amorphous InGaZnO4 cooled from the melt at 3 K/ps, Ga atom (bonded to 5 O; 3.53 Å from the defect) at an O vacancy holding one H (charge -1; as H on metal; the missing O was bonded to 3 In; nearest metals In at 1.6 Å, In at 2.1 Å, In at 2.2 Å, Ga at 2.9 Å and Ga at 3.5 Å) by HSE06 on r²SCAN geometries (remark: such values missed their lab check; a learned potential made the glass; metals trap two of the electrons, and in HSE06 such forms are almost never as stable as charge +1) -> ⁷¹Ga NMR quadrupolar coupling parameter C_Q -12.2 MHz